Computed values

Compound; System; Functional; Ta-F distance at the transition state (a bond that the reaction forms) [Å]; Lower bound on the transition state's imaginary frequency [cm-1]
Ta(110) with a terrace F coverage of 3.3 nm⁻²; etch step *TaO + *F → TaOF(g) (the Ta is an adatom, and takes F from the terrace), 1.23 nm² slab cell; r2SCAN+rVV10; 2.72; 83